DFT results

ZnK3RbP2 (R3m) / DFT-LDA (remark: doubtful: it includes the strain energy of another functional's geometry) / mixing enthalpy with respect to R-3m K4ZnP2 and R-3m Rb4ZnP2: 2.449 meV/atom
Zn3Cu2Ag (P4/mmm) / HSE06 hybrid DFT (remark: doubtful: it includes the strain energy of another functional's geometry) / formation enthalpy: -0.1 eV per atom
Zr10IrSb5 (C2), Sc substituting for Zr (site 4 of 6), 1 in 20 / r2SCAN meta-GGA / electronic DOS in a window of about ±0.4 eV centered on the Fermi energy: 0.745 states/eV per atom
AlYSi, film, in (110) orientation,, roughly 7 angstroms thick, using the ordered phase's crystallographic axes, outermost aluminum atoms replaced by gallium / SOGGA / electronic DOS in a window of about ±0.2 eV centered on the Fermi energy: 0.425 states/eV per atom
GaMgCa6 (C2/m), Zn-for-Ga substitution, 1/4 substitution / PET-OMat-S (machine-learned potential) / ΔE_sub: 0.5 eV
Zn2AgY3 (P4/mmm) / DFT (PBEsol) (remark: without LO-TO splitting) / highest-frequency Γ mode without LO–TO splitting: 151 cm⁻¹
(10-10)-oriented Al2Ga3Y surface (P-3m1), 11.7 Å thin film / r2SCAN meta-GGA / electronic DOS in a window of about ±0.2 eV centered on the Fermi energy: 0.365 states/eV per atom
(010)-oriented MoHfN2 surface (Pnma), 4.5 Å thin film / DFT (PBEsol) / work function Φ: 3.9 eV
Rh2CaGeP (I4mm), neutral antisite P on the Ge sublattice, 25-atom simulation cell, with respect to the elemental phases / r2SCAN meta-GGA / energy of formation: -0.3 eV
(110)-oriented Cu3NiSc4 surface (P4/mmm), 4.5 Å thin film / HISS / calculated band gap: 0.0 eV
(11-20)-oriented Zn2CdS2Te surface (P3m1), 8.1 Å thin film / HSE06 hybrid DFT / calculated minimum vertical band gap: 2.454 eV
GaSbO4 (C2/m) / HSE06 hybrid DFT / formation enthalpy: -1.6 eV per atom